{"formula": "LiSrP", "sg": "P4/nmm", "xc": "DFT-HSE06", "average volume per atom [Å³ per atom]": 21.6}